{"compound": "cubic ZrC", "space_group": "Fm-3m, no. 225", "system": "[100] tensile deformation with full transverse and shear relaxation", "method": "RPBE", "remark": "not checked against measurements; in r2SCAN an instability sets in before the peak", "engineering strain at the peak of the tensile stress–strain curve [%]": 20}
{"compound": "chlorinated monoclinic HfO2(-111), with 9.2 Cl per nm²", "system": "ligand transfer Cl* + SiI(CH3)3 → I* + SiCl(CH3)3, which hands I to a top Hf atom (originally bonded to 4 O and 3 Cl), 1.31 nm² cell", "method": "transition-state theory on HSE06-D3(BJ)//r2SCAN+rVV10", "remark": "r2SCAN+rVV10 missed its lab check on barriers; a lower path may exist; includes the strain of a crowded layer; this method's largest rise lies between other states", "log10 r (r in s⁻¹ per free site) from the gas phase at 1 Torr, 150 °C": -18.2, "log10 r (r in s⁻¹ per free site) from the gas phase at 1 Torr, 250 °C": -14.6, "log10 r (r in s⁻¹ per free site) from the gas phase at 1 Torr, 350 °C": -12.2, "log10 of the kinetic constant in s⁻¹ for the adsorbed molecule passing over the barrier at 150 °C": -12.5, "log10 of the kinetic constant in s⁻¹ for the adsorbed molecule passing over the barrier at 250 °C": -7.8, "log10 of the kinetic constant in s⁻¹ for the adsorbed molecule passing over the barrier at 350 °C": -4.6}